Calculated properties

* HfSnS4 in P-4m2, tetragonal: PET-OMat-S (machine-learned potential) (remark: without LO-TO splitting) top zone-centre optical mode 320 cm⁻¹
* Na4Y2ScInTe8 in C2/m, monoclinic: r²SCAN mean Te-site bond distance (CN = 6) 3.140 angstrom
* FeAlSn in I4mm, tetragonal: GGA-PBEsol cell length a 3.277 angstrom, lattice parameter c 8.510 angstrom, density 7.325 g/cm3, nearest-neighbor distance averaged over all atoms 2.604 angstrom, shortest Fe–neighbor distance in the first coordination shell 2.593 angstrom, largest Fe–ligand distance in the first coordination shell 3.277 angstrom
* B2 TiRu in Pm-3m: LDA K0 249 GPa
* Cr6InSi in Pm-3, cubic: LDA calculated band gap 0.00 eV
* Ge2Mg2SeTe3 in P3m1, trigonal: PET-OMAD-S (machine-learned potential) (remark: doubtful: it includes the strain energy of another functional's geometry) enthalpy of formation -0.29 eV atom⁻¹
* LiBi in P6_3/mmc, hexagonal: GGA-PBEsol enthalpy of formation -0.21 eV atom⁻¹
* Co2Ga2Ge in P-3m1, -1% biaxial strain in the (0001) plane: GGA-PBEsol V/N 13.2 Å3/atom
* ScHSSe in Cmc2_1, orthorhombic: MACE-MPA-0+D3(BJ) (machine-learned potential) enthalpy of formation -1.22 eV atom⁻¹
* Pt4Al5Ge in Cmmm: rMS-RPBEl V/N 15.2 Å3/atom
* LuZnGe in P6_3/mmc, hexagonal: r²SCAN (remark: doubtful: it relaxed to a cell whose proportions differ from the given one's by over 8%; without LO-TO splitting) top zone-centre optical mode 286 cm⁻¹
* HfZrSbAs in P-3m1, trigonal: mBEEF enthalpy of formation -0.96 eV atom⁻¹
* HfAlN in P4/nmm, tetragonal: GGA-PBEsol V/N 13.3 Å3/atom
* KYHfTiO6 in F-43m, cubic, external pressure of 4 GPa: GGA-PBEsol V/N 12.2 Å3/atom
* Cd5Hg2S6Se in R3m, rhombohedral: r²SCAN V/N 26.1 Å3/atom
* CdHfN2 in I4_1/amd, tetragonal: HSE06 (remark: doubtful: it includes the strain energy of another functional's geometry) enthalpy of formation -0.83 eV atom⁻¹
* MnP-type PdSi in Pnma, orthorhombic: HSE06 enthalpy of formation -0.65 eV atom⁻¹ [observed: formation enthalpy = -54 kJ/mol]
* AgAuNiSb in P3m1: r²SCAN (remark: without LO-TO splitting) top zone-centre optical mode 230 cm⁻¹
* SnGe8Si3 in P3m1, trigonal: GGA-PBEsol V/N 22.9 Å3/atom
* In5CuSe6S2 in R3m, rhombohedral: GGA-PBEsol enthalpy of formation -0.48 eV atom⁻¹
* Hf2Si3N5 in I4/mmm, tetragonal: vdW-DF (remark: doubtful: it includes the strain energy of another functional's geometry) enthalpy of formation -0.58 eV atom⁻¹
* Cs2LiCoC6N6 in Fm-3m, cubic: GGA-PBEsol enthalpy of formation -0.18 eV atom⁻¹
* Rb2Ga2PbSn in P4mm, tetragonal: LDA (remark: doubtful) 589 nm reflectivity 39.52 %, optical extinction coefficient at a wavelength of 589 nm 1.898
* Mo5Ge3 in I4/mcm, tetragonal, uniaxial strain ε = +0.75% along [001]: r2SCAN+SOC density of states within about 0.4 eV of the Fermi energy 0.645 states/eV per atom